DFT results

hydrogen-covered silicon (001) 2×1 surface, neutral P atom on Si's site, 2.36 nm² surface cell
functional: RPBE//r²SCAN+rVV10
remark: r2SCAN+rVV10 missed its lab check
segregation energy from layer 9 to layer 6, negative if favorable: 0.01 eV
segregation energy from the ninth atomic layer to the top atomic layer, with that site's H gone to the gas as ½ H2 (negative if favourable): -0.78 eV

H-terminated Si(001)-(2×1) under −3.0% biaxial strain, neutral Ge atom on Si's site, 2.22 nm² surface cell
functional: r²SCAN+rVV10
remark: this method missed its lab check
segregation energy from layer 9 to layer 6, negative if favorable: 0.00 eV

H-terminated Si(001)-(2×1) under +3.0% biaxial strain, neutral Sn atom on Si's site, 2.51 nm² surface cell
functional: HSE06-D3(BJ)//r²SCAN+rVV10
remark: r2SCAN+rVV10 missed its lab check
segregation energy from layer 9 to layer 6, negative if favorable: -0.01 eV

H-terminated Si(001)-(2×1) under −3.0% biaxial strain, neutral C atom on Si's site, 2.22 nm² surface cell
functional: RPBE//r²SCAN+rVV10
remark: r2SCAN+rVV10 missed its lab check
segregation energy from layer 9 to layer 6, negative if favorable: -0.03 eV